Simulation summary

U2N2Se in P-3m1, trigonal by r2SCAN meta-GGA -> cell volume per atom 17.9 A^3/atom
beta-Si3N4 in P63/m, Hf on Si's site next to interstitial O by r2SCAN meta-GGA (remark: the host may rearrange around O_i(-2)) -> E_b for (Hf_Si-O_i)^-2 formed from Hf_Si^0 + O_i^-2 (> 0 is attractive) 1.31 eV
K3VO3S in P21/m, monoclinic, antisite S on the O sublattice (S_O), atomic position 2e: 0.69, 0.25, 0.52 by r2SCAN with HSE06 band edges (remark: further charges may be stable) -> ZPL energy for electron capture by the +1 charge state 3.53 eV, d_FC (electron capture, initial charge state +1) 0.84 eV, average vibrational quantum for electron capture by a centre of charge +1 40 meV, lower-bound Huang-Rhys factor for capture of an electron by the defect with charge +1 21.0, classical electron capture barrier for charge state +1 2.16 eV, free-to-bound emission peak (radiative electron capture, initial q = +1) 2.69 eV
L21 Co2CrGa, neutral vacancy on the Ga sublattice (VGa), Ga-rich limit by r2SCAN meta-GGA -> formation energy 4.20 eV
CaNi1.5Co0.5Ge2 in I4/mmm, tetragonal, random substitutional alloy by r2SCAN meta-GGA -> enthalpy of mixing -1.8 meV/atom, symmetric Margules parameter W -0.025 eV per shared site, calculated density 6.16 g/cc, volume expansion relative to Vegard's rule 0.4 %
Bi2WO4(TeO3)2 in C2/c, monoclinic, H interstitial (H_i), in the growth environment that most promotes this defect by r2SCAN+rVV10 with HSE06 band edges (remark: further charges may be stable) -> E_f(q = +1, E_F = E_VBM) -1.50 eV, E_f(q = -1, E_F = E_VBM) 4.77 eV
C7H9Cl4Hg2NO in P-1, (-111) surface, ending in H over H and H, from the bulk band edges by HSE06 hybrid DFT -> electron affinity 3.28 eV
AlSiO3 in P-31m, trigonal, vacancy on the Si sublattice (VSi), in the growth environment that most promotes this defect by r2SCAN with HSE06 band edges -> E_f(q = +2, E_F = E_VBM) 9.07 eV, E_f(q = +1, E_F = E_VBM) 8.49 eV, E_f(q = 0, E_F = E_VBM) 9.71 eV
DyAl3Cl12 in P3112, trigonal, (10-12) surface, outermost layer Cl, subsurface 2 Cl, from the bulk band edges by r2SCAN+rVV10 (remark: 4f levels left out) -> electron affinity 3.68 eV
HfRh4Zn2Si in P4/mmm, tetragonal, (100) surface, outermost layer Rh2ZnSi, subsurface HfRh2Zn and, on the other side, outermost layer HfRh2Zn, subsurface Rh2ZnSi by r2SCAN meta-GGA -> mean surface excess energy per unit area 1.96 J m-2, mean surface stress (f_xx + f_yy)/2 (tension positive) 4.2 N/m
Rb3H6TeO6Cl3 in R-3c, rhombohedral, (11-20) surface, outermost layer Cl, subsurface 2 Rb, from the bulk band edges by HSE06 hybrid DFT -> valence band maximum below the vacuum level 7.06 eV
BiPtTeO6 in P-31c, trigonal, (10-10) surface, outermost layer Te (out of PtTe), subsurface a half-occupied layer of O, a half-occupied layer of O, Pt (out of PtTe) and Bi2O4 by r2SCAN meta-GGA -> mean of the two principal surface stresses (tension positive) 2.0 N/m
Er2Mg2Ru in I4/mmm, tetragonal, (001) surface, outermost layer Mg, subsurface Er by r2SCAN meta-GGA -> vacuum work function 3.20 eV
Mg2B2O5 in P-1, (10-1) surface, ending in O over Mg, from the bulk band edges by HSE06 hybrid DFT -> valence band maximum below the vacuum level 7.48 eV
KFe(CO)3(CN)3 in R-3, rhombohedral by r2SCAN+rVV10 -> convex hull distance ΔE_hull 385 meV/atom, cohesive energy (E_coh) 5.71 eV per atom, calculated density 1.78 g/cc
L12 Cu3Au in Pm-3m, dilute Pd solute by r2SCAN meta-GGA (remark: it replaces Au; with a chemical potential of -0.17 eV for the replaced atom) -> solution energy relative to the elemental solute -0.48 eV
Ba2CaBi2 in Cmc21, orthorhombic, vacancy on the Bi sublattice (VBi), 4a site at x = 0, y = 0.18, z = 0.74, growth conditions giving the lowest defect formation energy by r2SCAN+rVV10 with HSE06 band edges -> E_f(q = +3, E_F = E_VBM) 0.38 eV, E_f(q = +2, E_F = E_VBM) 0.09 eV, E_f(q = +1, E_F = E_VBM) 0.62 eV, E_f(q = 0, E_F = E_VBM) 1.79 eV, E_f(q = -1, E_F = E_VBM) 3.80 eV
CsKZrS3 in C2/c, monoclinic, vacancy on the K sublattice (VK) by r2SCAN+rVV10 with HSE06 band edges (remark: further charges may be stable) -> number of unpaired spins in charge state +3 0.00, number of unpaired spins in charge state +1 0.00, number of unpaired spins in charge state 0 1, number of unpaired spins in charge state -1 0.00
Cs3(HSeO4)(SeO4) in P21/m, monoclinic, (001) surface, outermost layer O, subsurface Cs, from the bulk band edges by HSE06 hybrid DFT -> valence band maximum below the vacuum level 7.13 eV
C12H10Cd2N16 in P-1, triclinic by r2SCAN+rVV10 -> monolayer electron affinity 3.19 eV, layer thickness d (between outermost atomic centres) 12.23 Å, repeat distance per layer in the bulk 9.53 Å, shortest distance between atoms in adjacent layers 2.35 Å
Zn0.75Cu0.25WO4 in P2/c, monoclinic, random substitutional alloy by r2SCAN meta-GGA -> average Zn–O nearest-neighbor distance 2.11 Å, average Cu–O nearest-neighbor distance 2.09 Å
germanium difluoride (GeF2) in Pnma, orthorhombic by r2SCAN+rVV10 -> convex hull distance ΔE_hull 28 meV/atom, cohesive energy (E_coh) 4.14 eV per atom, calculated density 3.97 g/cc [experiment: GeF2 (P212121): cohesive energy 4.19 eV per atom (heats of formation); GeF2 (orthorhombic, P212121): density 3.64 g/cm³ (298 K)]
Mn2TiO6 in P-31m, (10-10) surface, ending in half a plane of MnO2 over half a plane of MnO2 and TiO2 by r2SCAN+U -> outward displacement of the outermost O atoms relative to the slab centre 0.04 Å, outward displacement of the outermost Mn atoms relative to the slab centre -0.26 Å
antimony thiophosphate (SbPS4) in P-1, triclinic, N replacing S (NS), 2i Wyckoff site with reduced coordinates (0.45, 0.08, 0.7) by HSE06 hybrid DFT (remark: further charges may be stable) -> transition level ε(−1/0) measured from the VBM 0.43 eV, transition level ε(−1/0) measured down from the CBM 2.32 eV